According to r2SCAN, Sr2Ni3IrAs4 (P-4m2, #115) has a log moment slope with log volume of 2.86 and a hydrostatic bulk modulus of 105 GPa. According to r2SCAN, Fe3Sn (Pmmn, #59) has a log moment slope with log volume of 0.57 and a hydrostatic bulk modulus of 117 GPa. At the r2SCAN level, ScRu3Ga2 (Cmmm, #65) shows a log moment slope with log volume of 3.44 and a hydrostatic bulk modulus of 187 GPa. According to r2SCAN, YScCo2Ga (Imm2, #44) has a log moment slope with log volume of 3.36 and a hydrostatic bulk modulus of 93.6 GPa.